Calculations on a Cl atom occupying a S lattice site (Cl_S) (next to 2 Pt and 1 Sn) in SnPtS₄ (#12) (on 1 of 24 sublattice sites) with rev-vdW-DF2 yield a computed widest band gap in the vicinity of the Fermi level of 0.484 eV and a computed electronic gap between occupied and empty levels of 0.000 eV.